[HSE] Cs2MgI2Cl2 (I4/mmm, #139), -0.75% uniaxial strain along [100]: theoretical smallest direct gap = 4.491 eV, energy relative to the unstrained cell = 0.115 meV/atom, uniaxial stress, positive in tension = -0.132 GPa